First-principles data

1. VCr6Al [P4/mmm, tetragonal]: PBE formation energy -0.01 eV per atom